Simulation summary

compound & space group & system & theory & remark & result & lab value \\
\hline
Nb2MoSe4Te2 & P3m1 & - & r²SCAN+rVV10 & doubtful: it includes the strain energy of another functional's geometry & ΔEf -0.7 eV atom⁻¹ & - \\
YSc2Al & P4/mmm, No. 123 & - & HSE06 & - & electronic DOS in a window of about ±0.4 eV centered on the Fermi energy 1.021 states/eV per atom & - \\
TaCoCuAl(110) surface & F-43m, No. 216 & 4.2 Å thick & MACE-MPA-0 (machine-learned potential) & - & surface energy per unit area 1.9 J m⁻² & - \\
L12 Fe3Ge & - & scandium on the iron site, sublattice concentration 1/24 & HSE06 & - & electronic DOS in a window of about ±0.4 eV centered on the Fermi energy 0.321 states/eV per atom; spin polarization P close to the Fermi level -37.67 %; net spin magnetization integrated over the cell 65.31 μ_B; maximum site-projected spin moment 3.119 μ_B & - \\
alpha-MoB2 & P6/mmm, No. 191 & chromium on the molybdenum site, sublattice concentration 1/8 & PBEsol+SOC & doubtful & net spin magnetization integrated over the cell 1.596 μ_B & - \\
Y8GaAl2 & P-1, No. 2 & neutral antisite gallium on the aluminum sublattice, 33-atom supercell, referenced to the pure elements & r²SCAN & - & formation enthalpy -0.5 eV & - \\
Sn2Se3Te & Pm & neutral Te-on-Sn antisite (next to 5 Se and 1 Te), 24-atom cell & HSE06+D3(BJ) & - & theoretical maximum gap around the Fermi energy 0.445 eV; theoretical E_LUMO − E_HOMO 0.445 eV & - \\
La6Rh2CoAu & R3, No. 146 & iridium on the rhodium site (next to 1 Au and 6 La), sublattice concentration 1/8 & TM & - & electronic DOS in a window of about ±0.4 eV centered on the Fermi energy 0.876 states/eV per atom & - \\
ordered Pt2Ge0.5Si0.5 & P4/mmm, No. 123 & arsenic on the germanium site, sublattice concentration 1/4 & HSE06 & - & electronic DOS in a window of about ±0.4 eV centered on the Fermi energy 0.213 states/eV per atom & - \\
Cs2ZrO3 & Cmcm, No. 63 & titanium on the zirconium site, sublattice concentration 1/6 & HISS & - & theoretical maximum gap around the Fermi energy 6.070 eV; theoretical E_LUMO − E_HOMO 6.070 eV & - \\
LaNiAl & P21/c, No. 14 & gallium on the aluminum site, sublattice concentration 1/8 & r²SCAN & - & cell parameter a 5.957 Å; cell parameter along the b axis 6.445 Å; unit-cell edge length c 8.154 Å; average bond length at the dopant site (3 nearest neighbors) 2.408 Å; ΔV/V (per-atom volumes) -0.316 % & - \\
Lu2ScAlO6 & C2/m, No. 12 & neutral missing lutetium atom, 40-atom simulation cell & r²SCAN & - & avg. 1NN radial relaxation around the defect (+ outward, − inward) 0.239 Å; max. displacement of host atoms 0.321 Å & - \\
Hf2Al2Si2C5 & R3m & neutral Si-on-Al antisite (3-fold site), 44-atom cell, from the pure elements & r²SCAN & - & formation enthalpy 1.7 eV & - \\
Ti3Zn3N & Fd-3m, No. 227 & zirconium on the titanium site, sublattice concentration 1/12 & WC & doubtful: it includes the strain energy of another functional's geometry & ΔE_sub 0.2 eV & - \\
WSi2C3 & Imm2 & (100) surface, 9.1 Å film & r²SCAN+SOC & - & surface energy per unit area 2.0 J m⁻² & - \\
HfSSe & P21/m, No. 11 & sheet, 1 monolayer & HSE06+D3(BJ) & - & absorptance of the freestanding film at 589 nm 0.400 %; absorptance of the freestanding film at 193 nm 15.03 % & - \\
A15 V3Ge & Pm-3n & Sn substituting for V, 1 in 24 & rev-vdW-DF2 & doubtful: it includes the strain energy of another functional's geometry & ΔE_sub 1.6 eV & - \\
IrPdSi2 & P21/m & - & r²SCAN & - & Debye temperature from elastic constants 408.1 K & - \\
GeP & R-3m & - & HSE06+D3(BJ) & doubtful: it includes the strain energy of another functional's geometry & ΔEf 0.0 eV atom⁻¹ & GeP (C2/m): formation enthalpy -21 kJ/mol (298.15 K) \\
AuAg8(110) surface & I4/mmm, No. 139 & 18.2 Å thick & r²SCAN+SOC & doubtful: it includes the strain energy of another functional's geometry & surface energy per unit area 1.0 J m⁻² & - \\
NbVF6 & Fm-3m & Hf substituting for Nb, 1 in 4 & PBEsol+DMFT & not the ground state & largest long-lived d-shell local moment in the paramagnetic state 2.956 μ_B; largest unscreened (instantaneous) d-shell local moment 3.001 μ_B & - \\
ZrVGe(001) surface & I4/mmm, No. 139 & 7.2 Å thick & HSE06 & - & electronic DOS in a window of about ±0.2 eV centered on the Fermi energy 0.645 states/eV per atom & - \\
Ti3FeRh2(101) surface & P4/mmm, No. 123 & 11.2 Å thick & HSE06 & - & work function Φ 3.4 eV & - \\
Zr3SiN & Cmcm & - & PET-MAD-S 1.6 (machine-learned potential) & - & ΔEf -1.3 eV atom⁻¹ & - \\